First-principles data

compound  space group  theory  result
RhY6P2Se3  C2/m  DFT (r2SCAN)  optical dielectric constant (real part, 633 nm) 7.3; Im(ε) at 633 nm 5.4
cubic Laves phase Rh2Yb  -  DFT (r2SCAN)  mean atoms-in-molecules (AIM) basin volume for Yb 14.8 Å³; mean atoms-in-molecules (AIM) basin volume for Rh 18.6 Å³